First-principles data

C16H15N3O2S (P-1) by r2SCAN+rVV10 -> mean Bader charge on carbon atoms 0.08 e, mean Bader charge on hydrogen atoms 0.09 e, mean Bader charge on oxygen atoms -1.38 e, mean Bader charge on nitrogen atoms -1.02 e, mean Bader charge on sulfur atoms 3.20 e
Li4TiTcO6 (C2) by r2SCAN -> mean Bader charge on lithium atoms 0.90 e, mean Bader charge on titanium atoms 2.30 e, mean Bader charge on technetium atoms 2.03 e, mean Bader charge on oxygen atoms -1.32 e
Na3Ag5Cl8 (R-3m) by r2SCAN -> mean Bader charge on sodium atoms 0.88 e, mean Bader charge on silver atoms 0.62 e, mean Bader charge on chlorine atoms -0.72 e
CaSn2O2(PO4)2 (Fddd) by r2SCAN -> mean Bader charge on calcium atoms 1.71 e, mean Bader charge on tin atoms 2.64 e, mean Bader charge on phosphorus atoms 3.88 e, mean Bader charge on oxygen atoms -1.48 e
Ti5AuSn3 (Ima2) by r2SCAN -> mean Bader charge on titanium atoms 1.10 e, mean Bader charge on gold atoms -1.23 e, mean Bader charge on tin atoms -1.42 e
YIrSn (Pnma) by r2SCAN -> mean Bader charge on yttrium atoms 1.72 e, mean Bader charge on iridium atoms -1.85 e, mean Bader charge on tin atoms 0.13 e
ErScO2Te (P21/m) by r2SCAN -> mean Bader charge on erbium atoms 2.07 e, mean Bader charge on scandium atoms 2.01 e, mean Bader charge on oxygen atoms -1.39 e, mean Bader charge on tellurium atoms -1.29 e
NiZn2Si2 (C2/m) by r2SCAN -> mean Bader charge on nickel atoms -0.74 e, mean Bader charge on zinc atoms 0.37 e, mean Bader charge on silicon atoms 0.00 e
CuAgAu2 (I4/mmm) by r2SCAN -> mean Bader charge on copper atoms 0.35 e, mean Bader charge on silver atoms 0.18 e, mean Bader charge on gold atoms -0.27 e
C15H13KN2OS2 (P-1) by r2SCAN+rVV10 -> mean Bader charge on potassium atoms 0.85 e, mean Bader charge on carbon atoms 0.16 e, mean Bader charge on oxygen atoms -1.14 e, mean Bader charge on nitrogen atoms -1.29 e, mean Bader charge on hydrogen atoms 0.05 e, mean Bader charge on sulfur atoms -0.14 e
Y2H2TeSe (P-3m1) by r2SCAN -> mean Bader charge on yttrium atoms 1.91 e, mean Bader charge on hydrogen atoms -0.66 e, mean Bader charge on tellurium atoms -1.17 e, mean Bader charge on selenium atoms -1.32 e
KGaSe3 (P1) by r2SCAN+rVV10 -> mean Bader charge on potassium atoms 0.83 e, mean Bader charge on gallium atoms 1.06 e, mean Bader charge on selenium atoms -0.63 e